First-principles data

PBE+rVV10L gives HfTaS2Se2 [P3m1] a computed energy gap of 0.00 eV.